Simulation summary

* [Zn(C2H8N2)3]2+ (solvent: water), octahedral, singlet, ligand bound by 6 amine N; ligand, in any protonation state: ethylenediamine: B3LYP-D4/C-PCM with 12 explicit outer waters mean bond length from Zn to the ligand's amine N 2.208 Å, number of hydrogen bonds donated to the outer waters 2, number of hydrogen bonds accepted from the outer waters 0.00